Simulation summary

Calculations on RuO4 adsorbed on a full inhibitor layer of butyltrihydroxysilane (bound by Si(nBu)(OH)3 + H* → SiC4H11O2* + H2O; 2.8 per nm²), less one molecule per cell, on amorphous SiO2 with 4.1 OH per 100 Å² of surface (simulation cell cross-section 1.45 nm²) with transition-state theory on HSE06-D3(BJ)//r2SCAN+rVV10 (remark: not checked against measurements; one patch of a glass that a learned potential made; the slab has a lower form; with estimated vibrations) yield an Arrhenius activation energy of molecular desorption at 250 °C of 0.56 eV, a decadic logarithm of the molecular desorption rate constant in s⁻¹ at 150 °C of 8.8, a decadic logarithm of the molecular desorption rate constant in s⁻¹ at 250 °C of 10.1 and a decadic logarithm of the molecular desorption rate constant in s⁻¹ at 350 °C of 10.9.
Calculations on dichlorobis(cyclopentadienyl)hafnium adsorbed on a full inhibitor layer of (dimethylamino)trimethylsilane (bound by SiMe3(NMe2) + H* → SiC3H9* + C2H7N; 2.5 per nm²), less one molecule per cell, on amorphous HfO2 with 6.7 OH per 100 Å² of surface (simulation cell cross-section 1.19 nm²) with transition-state theory on ωB97M-V//r2SCAN+rVV10 (remark: not checked against measurements; one patch of a glass that a learned potential made; with estimated vibrations) yield an Arrhenius activation energy of molecular desorption at 250 °C of 1.13 eV, a decadic logarithm of the molecular desorption rate constant in s⁻¹ at 150 °C of 4.2, a decadic logarithm of the molecular desorption rate constant in s⁻¹ at 250 °C of 6.8 and a decadic logarithm of the molecular desorption rate constant in s⁻¹ at 350 °C of 8.5.
Calculations on (1-ethyl-1,4-cyclohexadiene)(ethylbenzene)ruthenium adsorbed on a full inhibitor layer of aniline (bound by aniline → C6H6N* + ½ H2; 1.9 per nm²) on clean (0001) surface of ruthenium (simulation cell cross-section 1.57 nm²) with transition-state theory on optB88-vdW//r2SCAN+rVV10 (remark: not checked against measurements; with estimated vibrations) yield an Arrhenius activation energy of molecular desorption at 250 °C of 1.14 eV, a decadic logarithm of the molecular desorption rate constant in s⁻¹ at 150 °C of 5.5, a decadic logarithm of the molecular desorption rate constant in s⁻¹ at 250 °C of 8.1 and a decadic logarithm of the molecular desorption rate constant in s⁻¹ at 350 °C of 9.9.
With transition-state theory on rev-vdW-DF2//r2SCAN+rVV10, we obtain for (dimethylamino)trimethylsilane adsorbed on amorphous Si3N4 with 4.3×10¹⁴ cm⁻² NH2 and 4.3×10¹⁴ cm⁻² NH (simulation cell cross-section 1.16 nm²) (remark: not checked against measurements; one patch of a glass that a learned potential made; the slab has a lower form) an Arrhenius activation energy of molecular desorption at 250 °C of 0.52 eV, a decadic logarithm of the molecular desorption rate constant in s⁻¹ at 150 °C of 11.5 and a decadic logarithm of the molecular desorption rate constant in s⁻¹ at 250 °C of 12.8.
Calculations on tetrakis(tert-butoxo)hafnium adsorbed on a full inhibitor layer of (dimethylamino)trimethylsilane (bound by SiMe3(NMe2) → SiC5H14N* + ½ H2; 2.0 per nm²), less one molecule per cell, on clean (110) surface of tungsten (simulation cell cross-section 1.48 nm²) with transition-state theory on r2SCAN+rVV10 (remark: not checked against measurements; with estimated vibrations) yield an Arrhenius activation energy of molecular desorption at 250 °C of 1.21 eV, a log10 of the desorption prefactor of the molecularly adsorbed species in s⁻¹ at 250 °C of 20.8, a decadic logarithm of the molecular desorption rate constant in s⁻¹ at 150 °C of 6.3, a decadic logarithm of the molecular desorption rate constant in s⁻¹ at 250 °C of 9.1 and a decadic logarithm of the molecular desorption rate constant in s⁻¹ at 350 °C of 11.0.
Calculations on MoCl5 adsorbed on a full inhibitor layer of hexanethiol (bound by HexSH + OH* → C6H13S* + H2O; 4.5 per nm²), less one molecule per cell, on amorphous Al2O3 with 7.2 OH per 100 Å² of surface (simulation cell cross-section 1.11 nm²) with transition-state theory on optB88-vdW//r2SCAN+rVV10 (remark: not checked against measurements; one patch of a glass that a learned potential made; the slab has a lower form; with estimated vibrations) yield an Arrhenius activation energy of molecular desorption at 400 °C of 0.90 eV, a decadic logarithm of the molecular desorption rate constant in s⁻¹ at 250 °C of 7.8, a decadic logarithm of the molecular desorption rate constant in s⁻¹ at 400 °C of 9.8 and a decadic logarithm of the molecular desorption rate constant in s⁻¹ at 550 °C of 11.0.
Calculations on tricarbonyl(trimethylenemethane)ruthenium adsorbed on a full inhibitor layer of acetic acid (bound by AcOH → C2H3O* + O* + ½ H2; 3.9 per nm²), less one molecule per cell, on bare Mo(110) (1.54 nm² cell) with transition-state theory on optB88-vdW//r2SCAN+rVV10 (remark: not checked against measurements; it binds more strongly between the inhibitors; rates may be too high at low temperature; with estimated vibrations) yield an Arrhenius activation energy of molecular desorption at 250 °C of 0.74 eV, a decadic logarithm of the molecular desorption rate constant in s⁻¹ at 150 °C of 11.2 and a decadic logarithm of the molecular desorption rate constant in s⁻¹ at 250 °C of 12.9.
With transition-state theory on r2SCAN+rVV10, we obtain for tricarbonyl(trimethylenemethane)ruthenium adsorbed on a full inhibitor layer of 1,2,4-triazole (bound by triazole → C2H2N3* + ½ H2; 5.6 per nm²) on clean TiN(100) surface (simulation cell cross-section 1.78 nm²) (remark: not checked against measurements; with estimated vibrations) an Arrhenius activation energy of molecular desorption at 250 °C of 0.54 eV, a log10 of the desorption prefactor of the molecularly adsorbed species in s⁻¹ at 250 °C of 17.6, a decadic logarithm of the molecular desorption rate constant in s⁻¹ at 150 °C of 11.1 and a decadic logarithm of the molecular desorption rate constant in s⁻¹ at 250 °C of 12.4.